Calculated properties

At the PBEsol level, L10 PdNi shows a lowest ω_opt(Γ) (< 0 if imaginary) of 193.7 cm^-1.

At the MACE-MPA-0+D3(BJ) (machine-learned potential) level, β-GaS [P63/mmc] (-0.75% isotropic strain within the (0001) plane) shows a lowest ω_opt(Γ) (< 0 if imaginary) of 24.69 cm^-1.

According to PBEsol, K2SnCl6 [Fm-3m] (P = 1 GPa) has a lowest ω_opt(Γ) (< 0 if imaginary) of -43.51 cm^-1.

At the SevenNet-l3i5+D3(BJ) (machine-learned potential) level, ScTaO4 [P-4m2] shows a lowest ω_opt(Γ) (< 0 if imaginary) of -137.2 cm^-1.